Computed values

| Formula | Space group | Case | Functional | Calculated direct band gap [eV] | expt. |
|---|---|---|---|---|---|
| ordered Ta0.5Nb0.5N | C2 | [100] axis strained uniaxially by -2.4% | revTPSS | 0.467 | - |
| Rh2S3 (rhodium(III) sulfide) | R-3c | - | HSE06@PBE | 1.335 | Rh2S3 (orthorhombic, Pbcn): band gap 0.8 eV (thermal gap) |